Crystal & Symmetry & Case & measured & Theory & Remark & Result \\
\hline
SrNi2Si & R-3m & - & - & r2SCAN meta-GGA & - & average volume per atom 18 Å^3/atom \\
W2IrN & P-6m2 & - & - & r2SCAN meta-GGA & - & formation enthalpy -0.4 eV/atom \\
SrZn(CN2)2 & Pnma & - & - & HSE06, on the structure from r²SCAN+rVV10, of the electrons alone, at long wavelengths & - & birefringence at the HSE06 level 0.440; refractive index from the HSE06 hybrid functional 1.801 \\
Mg2HfB6 & P6/mmm & - & - & r2SCAN meta-GGA & - & K0 175 GPa \\
KAgMo6S6(10-10) slab & P-6 & - & - & r2SCAN meta-GGA & - & specific surface energy 0.2 J m⁻² \\
PbSe3(301) slab & P-421m & - & - & r²SCAN+rVV10 & - & ionization energy 5.2 eV \\
Cs5SnP3 & P21/c & - & - & r2SCAN meta-GGA & - & calculated density 4.27 g cm⁻³; energy relative to competing phases 23 meV/atom; E_coh per atom 2.34 eV/atom \\
ZnSi2O5 & Cccm & without spin polarization & - & r²SCAN+U & - & formation enthalpy -2.7 eV/atom \\
HfTa6TeO20 & P-4m2 & - & - & HSE06 hybrid DFT & - & calculated band gap 1.8 eV \\
PbSi2O6 & P-31m & - & - & G0W0 with the Bethe-Salpeter equation (from r²SCAN) & - & lowest zero-momentum exciton energy EX (G0W0/BSE) 3.24 eV; calculated exciton binding energy Eb accounted for in the optical band gap 0.23 eV \\
ThOBr2 & R3m & - & ThOBr2 (phase not stated): formation enthalpy = -270 kcal/mol (298 K) & vdW-DF-cx & - & formation enthalpy -2.6 eV/atom \\
NaIrSe2(0001) slab & P63/mmc & - & - & r²SCAN+rVV10 & may be polar & specific surface energy 1.0 J m⁻² \\
Cs2TiSnMo2O8(AsO4)2 & P-1 & - & - & r2SCAN meta-GGA & - & K0 19 GPa \\
Li3Hf3Ta2Co5Ge5 & R3m & - & - & HSE06 hybrid DFT & - & calculated band gap 1.7 eV \\
CaNi2PdO6 & Cmmm & - & - & r²SCAN+U & - & G 76 GPa; Young's modulus 193 GPa \\
Hf2ZrB4N & R-3m & spin-orbit: if heavy & - & Ziman's formula (on r²SCAN's electron-phonon coupling, with PBEsol's spin-orbit correction) & - & phonon-limited (1/ρ)(dρ/dT) at T = 300 K 0.468 % per K \\